First-principles data

monoclinic Ca₄GaNbO₈ (P2₁/c, #14)
functional: HSE06
calculated lowest direct bandgap: 4.97 eV
calculated electronic band gap E_g with SOC included: 4.97 eV

orthorhombic FePO₄ (Cmcm, #63)
functional: HSE06
calculated lowest direct bandgap: 3.39 eV

orthorhombic CsCdPuS₃ (Cmcm, #63)
functional: HSE06
calculated lowest direct bandgap: 2.68 eV

monoclinic Fe₂SbBr₈ (C2/m, #12)
functional: HSE06
calculated lowest direct bandgap: 0.55 eV
calculated electronic band gap E_g with SOC included: 0.44 eV

RaLaFeO4 (I4mm)
functional: HSE06
calculated lowest direct bandgap: 3.59 eV
calculated electronic band gap E_g with SOC included: 3.55 eV

RaSr2As2 (P-3m1)
functional: HSE06
calculated lowest direct bandgap: 2.05 eV
calculated electronic band gap E_g with SOC included: 1.94 eV
calculated spin-orbit-corrected direct band-gap energy: 2.01 eV

monoclinic NaCdMnCl₅ (C2/c, #15)
functional: HSE06
calculated lowest direct bandgap: 4.64 eV

rhombohedral Mg₃TeO₆ (R-3, #148)
functional: HSE06
calculated lowest direct bandgap: 5.34 eV
calculated electronic band gap E_g with SOC included: 5.11 eV
calculated spin-orbit-corrected direct band-gap energy: 5.34 eV

triclinic Li₂CaIrCl₈ (P-1, #2)
functional: HSE06
calculated lowest direct bandgap: 1.55 eV

rhombohedral K₃Bi₃US₈ (R-3m, #166)
functional: HSE06
calculated lowest direct bandgap: 2.42 eV

K3CuF7 (P4/mbm)
functional: HSE06
calculated lowest direct bandgap: 0.65 eV

monoclinic LaYO₂Se (P2₁/m, #11)
functional: HSE06
calculated lowest direct bandgap: 3.76 eV
calculated electronic band gap E_g with SOC included: 3.38 eV

FeSeO4 (Pnma)
functional: HSE06
calculated lowest direct bandgap: 2.74 eV

tetragonal CsCoF₄ (I4/mcm, #140)
functional: HSE06
calculated lowest direct bandgap: 4.24 eV

monoclinic C₄H₃KN₂O₂S (P2/c, #13)
functional: HSE06
calculated lowest direct bandgap: 4.13 eV
calculated electronic band gap E_g with SOC included: 4.13 eV

tetragonal GeF₃ (P4₂/mcm, #132)
functional: r2SCAN
calculated lowest direct bandgap: 4.47 eV